Simulation summary

We ran DFT-r2SCAN on the Zr4PtSi4(10-1) surface (#14) and found that its γ_surf is 1.65 J/m^2.
We ran r²SCAN+rVV10 on Y4FeAs4O (#8) and found that its mass density is 5.68 g/cc, its energy relative to the most stable decomposition products is 49 meV/atom, its E_coh is 5.58 eV/atom and its total DOS at the Fermi energy is 0.13 per eV per atom.
When Ti3Nb2Sb (#150) is calculated with DFT-r2SCAN, the net spin moment is 0.00 μ_B/atom.
When NbCo2As3 (Pnma) is calculated with r²SCAN+rVV10, the heat of formation is -0.27 eV/atom.